According to MS2, C15 CaAl2 in Fd-3m has a formation enthalpy of -0.3 eV per atom. When it is measured, the formation enthalpy is -100 kJ/mol. According to MS2, ilmenite iron titanium trioxide in R-3 has a formation enthalpy of -2.4 eV per atom. In the lab, it shows a formation enthalpy of -1231.9 kJ/mol, or -2.5537 eV/atom (ilmenite, 298.15 K).